DFT results

PBE run on GaIrNb in F4̄3m, cubic finished: cell volume per atom = 18.4 Å^3/atom
PBE run on NiAg₂Cl₄ in Cmmm, orthorhombic finished: E_form = -0.53 eV/atom
r²SCAN run on Fe₂LaGeP in I4mm, tetragonal finished: crystal density = 6.78 g/cm^3, decomposition energy ΔEd (compound minus competing phases) = 110 meV per atom, cohesion energy = 4.76 eV/atom, DOS at the Fermi level = 0.31 per eV per atom
HSE06 run on FeCoCa₂O₆ in P2₁/c, monoclinic finished: HSE06 band gap = 0.54 eV
r²SCAN run on BeNi₃Co₂ in P4/mmm, tetragonal finished: crystal density = 8.39 g/cm^3, decomposition energy ΔEd (compound minus competing phases) = 28 meV per atom, cohesion energy = 4.67 eV/atom, DOS at the Fermi level = 0.56 per eV per atom
r²SCAN run on Cr₃MnLiS₆ in C2, monoclinic finished: E_form = -1.14 eV/atom
PBE run on silicon pyrophosphate in P6₃/mmc, hexagonal finished: E_form = -2.23 eV/atom
r2SCAN+rVV10 run on Na5OsO6 in C2/m finished: calculated direct band gap = 0.25 eV
r²SCAN run on OsMoU₂C₄ in Pmn2₁, orthorhombic finished: magnetization M = 0.28 Bohr magnetons per atom
r²SCAN run on Mn₂Sr₃P₄ in C2/m, monoclinic finished: calculated direct band gap = 1.02 eV
r²SCAN run on YbAs in Fm-3m finished: magnetization M = 0.00 Bohr magnetons per atom
r2SCAN+U run on Mn₂NiMg₃O₆ in P3̄m1, trigonal finished: E_form = -2.38 eV/atom